compound & space group & method & result \\
\hline
Cs$_{3}$GaSe$_{3}$ & P2$_{1}$/c & r2SCAN+rVV10 & Cs root mean square displacement (1D RMSD) at 0 K 0.052 angstrom; Ga root mean square displacement (1D RMSD) at 0 K 0.046 angstrom; Se root mean square displacement (1D RMSD) at 0 K 0.052 angstrom \\
NaHgF3 & P213 & DFT (r2SCAN) & Na root mean square displacement (1D RMSD) at 0 K 0.065 angstrom; Hg root mean square displacement (1D RMSD) at 0 K 0.038 angstrom; F root mean square displacement (1D RMSD) at 0 K 0.071 angstrom \\
cubic Laves phase NbCo$_{2}$ & - & DFT (r2SCAN) & Nb root mean square displacement (1D RMSD) at 0 K 0.038 angstrom; Co root mean square displacement (1D RMSD) at 0 K 0.038 angstrom \\
MgSc2Te4 & Fd-3m & r2SCAN+rVV10 & Mg root mean square displacement (1D RMSD) at 0 K 0.061 angstrom; Sc root mean square displacement (1D RMSD) at 0 K 0.052 angstrom; Te root mean square displacement (1D RMSD) at 0 K 0.041 angstrom \\